{"formula": "MgCd₂ZnSe₄", "sg": "No. 160", "xc": "DFT (r2SCAN)", "remark": "without LO-TO splitting", "maximum zone-center phonon frequency (no LO-TO splitting) [1/cm]": 305}
{"formula": "AlNbO₄", "sg": "No. 65", "xc": "DFT (PBEsol)", "remark": "without LO-TO splitting", "maximum zone-center phonon frequency (no LO-TO splitting) [1/cm]": 820}
{"formula": "Mo₂Al", "sg": "No. 164", "xc": "HSE03", "remark": "without LO-TO splitting", "maximum zone-center phonon frequency (no LO-TO splitting) [1/cm]": 312}
{"formula": "γ-GaSe", "case": "under +3% shear between [11-20] and [1-100]", "xc": "HSE06+D3", "remark": "without LO-TO splitting", "maximum zone-center phonon frequency (no LO-TO splitting) [1/cm]": 311, "experiment": "unstrained GaSe (γ, R3m): highest zone-centre phonon = 307.4 cm⁻¹ (single crystal, 298 K, A1 mode, Raman scattering)"}
{"formula": "SrZrPbO₅", "sg": "No. 2", "xc": "DFT (PBEsol)", "remark": "without LO-TO splitting", "maximum zone-center phonon frequency (no LO-TO splitting) [1/cm]": 739}
{"formula": "Al₄P₃As", "sg": "No. 115", "case": "uniaxial strain ∥ [100]: +0.8%", "xc": "DFT (r2SCAN)", "remark": "without LO-TO splitting", "maximum zone-center phonon frequency (no LO-TO splitting) [1/cm]": 466}
{"formula": "Al5P3As2", "sg": "Imm2", "xc": "DFT (PBEsol)", "remark": "without LO-TO splitting", "maximum zone-center phonon frequency (no LO-TO splitting) [1/cm]": 437}
{"formula": "Sr₂Ru₄Ge₂AsP", "sg": "No. 38", "case": "(100) plane strained biaxially by -2%", "xc": "DFT (PBEsol)", "remark": "without LO-TO splitting", "maximum zone-center phonon frequency (no LO-TO splitting) [1/cm]": 390}
{"formula": "Nb₂Pd₃", "sg": "No. 71", "case": "uniaxial strain ∥ [010]: +3%", "xc": "DFT (r2SCAN)", "remark": "without LO-TO splitting", "maximum zone-center phonon frequency (no LO-TO splitting) [1/cm]": 199}
{"formula": "Cu₂SiTe₃", "sg": "No. 36", "xc": "SevenNet-0 (machine-learned potential)", "remark": "without LO-TO splitting", "maximum zone-center phonon frequency (no LO-TO splitting) [1/cm]": 320}
{"formula": "HfCoZn", "sg": "No. 63", "case": "uniaxial strain ∥ [100]: +1.5%", "xc": "DFT (PBEsol)", "remark": "without LO-TO splitting", "maximum zone-center phonon frequency (no LO-TO splitting) [1/cm]": 267}
{"formula": "InAlBi₂", "sg": "No. 115", "case": "in the InAlSb₂ lattice", "xc": "PBEsol+D3(BJ)-ATM+SOC", "remark": "without LO-TO splitting", "maximum zone-center phonon frequency (no LO-TO splitting) [1/cm]": 318}
{"formula": "BaPdAlIn", "sg": "No. 160", "xc": "PET-MAD-S 1.6 (machine-learned potential)", "remark": "without LO-TO splitting", "maximum zone-center phonon frequency (no LO-TO splitting) [1/cm]": 263}
{"formula": "Sc₃Co₂Ga", "sg": "No. 123", "xc": "DFT (PBEsol)", "remark": "without LO-TO splitting", "maximum zone-center phonon frequency (no LO-TO splitting) [1/cm]": 305}
{"formula": "Ga₃Bi₃Te₄Se₂", "sg": "No. 2", "xc": "PET-OMAD-S (machine-learned potential)", "remark": "without LO-TO splitting", "maximum zone-center phonon frequency (no LO-TO splitting) [1/cm]": 128}
{"formula": "beta-KrF₂", "xc": "r²SCAN+rVV10", "remark": "without LO-TO splitting", "maximum zone-center phonon frequency (no LO-TO splitting) [1/cm]": 523}